DFT-r2SCAN gives CaTiSe2 (P2_1/m) a net spin moment of 0.00 μB/atom.
r2SCAN+rVV10 gives Mn2Sc2S5 (P2/c) a net spin moment of 0.00 μB/atom.
DFT-r2SCAN predicts that Ti4In3B2 (C2/m) (remark: the magnetic order is undecided) has a net spin moment of 0.00 μB/atom.
r2SCAN+U predicts that Ga2Mo4O9 (P-3c1) has a formation energy per atom of -1.99 eV atom⁻¹.